Simulation summary

According to RPBE on rescaled r²SCAN geometries, interstitial S in Pd (space group Fm-3m) (under 1 bar of S2, if no compound forms) (remark: not checked against measurements; run without spin, though r2SCAN would give the crystal moments) has a log₁₀ solubility of S (S/host atomic ratio) at 100 °C of -3.1, a log₁₀ solubility of S (S/host atomic ratio) at 400 °C of -4.1 and a log₁₀ solubility of S (S/host atomic ratio) at 800 °C of -4.5.
At the PBEsol level, a rutile-type TiO2–SiO2 superlattice with (001) interfaces (alternating blocks of 2 and 1 cation planes, no applied stress, P21/c, directions indexed on the ideal rutile cell, taking a ≤ b) (remark: the same calculation in r2SCAN+rVV10 missed its lab check; undoped rutile TiO2 comes out much too soft) shows a polar soft-mode frequency ωSM along a of 168 1/cm, a frequency of the b-polarised soft phonon of 171 1/cm, a soft TO mode frequency for E ∥ c of 259 1/cm, a fraction of the a-axis ionic permittivity due to the soft mode of 0.46, a ratio of the soft-mode dielectric strength to the ionic permittivity along b of 0.34 and a soft-mode fraction of the ionic dielectric constant along c of 0.87.
According to LAK on r²SCAN geometries, a Zn atom (neighbours O at 1.84, 1.89 and 1.91 Å; nearest metal Zn at 2.97 Å; 4.65 Å from the defect) at an O vacancy (charge +1; the missing O was bonded to 1 Ga and 3 Zn; nearest metals Zn at 1.8 Å, Ga at 1.8 Å, Zn at 2.4 Å, Zn at 2.7 Å and Zn at 3.3 Å) in amorphous 1:3:6 indium-gallium-zinc oxide (remark: a learned potential made the glass; this form is never the stable one in HSE06) has a Ns↑ − Ns↓ in the atom's PAW sphere of 0.003 electrons, a p-electron spin moment of the atom within its PAW sphere of 0.004 electrons and a d spin density integrated over the atom's PAW sphere of 0.003 electrons.
According to scalar-relativistic LDA, a pair of neutral Ar and Rh atoms in vacuum (lowest-energy state found, with respect to the isolated atoms) (remark: not checked against measurements) has an interatomic potential at 2 Å of -0.110 eV, an interatomic potential at 2.2 Å of -0.594 eV, an interatomic potential at 2.4 Å of -0.591 eV, an interatomic potential at 2.6 Å of -0.454 eV, an interatomic potential at 2.8 Å of -0.328 eV and an interatomic potential at 3 Å of -0.173 eV.